{"formula": "barium titanium oxide (Ba₃TiO₅)", "sg": "#140", "xc": "r2SCAN meta-GGA", "shear elastic modulus [GPa]": 38.1, "Young's modulus (Y) [GPa]": 97.8, "transverse contraction ratio": 0.28, "ρ_calc [g cm⁻³]": 5.64, "bulk modulus B [GPa]": 74.7, "universal anisotropy": 0.26}
{"formula": "SrAg3Ga9", "sg": "C2/m", "xc": "r2SCAN meta-GGA", "Im ε_inter at ħω = 3 eV": 13, "Im ε_inter at ħω = 5 eV": 3.0}
{"formula": "manganese titanium sulfide (MnTi₃S₆)", "sg": "#163", "xc": "r2SCAN meta-GGA", "Mn 3d projected DOS at the Fermi level (states/eV per Mn atom)": 0.19, "Ti 3d projected DOS at the Fermi level (states/eV per Ti atom)": 1.19, "S 3p projected DOS at the Fermi level (states/eV per S atom)": 0.080}
{"formula": "lanthanum tin nitride (La₃SnN)", "sg": "#194", "xc": "r2SCAN+rVV10", "site-resolved magnetic moment (La) [μB]": 0.12, "site-resolved magnetic moment (Sn) [μB]": -0.05}
{"formula": "CaYZn2Al2", "sg": "P-3m1", "xc": "r2SCAN meta-GGA", "lightness (L*)": 75, "CIE 1976 a* coordinate": 4, "CIE b*": 1, "colour coordinate C* (CIELAB)": 4}
{"formula": "intermetallic CoPt", "sg": "#12", "xc": "r2SCAN meta-GGA", "N(E_F) with SOC [per eV per atom]": 0.77, "cohesive energy per atom with spin-orbit coupling (SOC) [eV per atom]": 4.96}
{"formula": "Rb₂IClF₆", "sg": "#1", "xc": "r2SCAN shifted to the HSE06 gap+SOC", "n(589 nm) at 25° from the a axis": 1.60, "refractive index at 27° from [001] at a wavelength of 589 nm": 1.64, "n (λ = 589 nm, E at 45° to b)": 1.70}
{"formula": "magnesium iron tin oxide (MgFeSn₂O₆)", "sg": "#1", "xc": "r2SCAN+U", "elastic modulus c45 [GPa]": -7.2, "elastic modulus c46 [GPa]": -0.2, "elastic modulus c56 [GPa]": -8.3}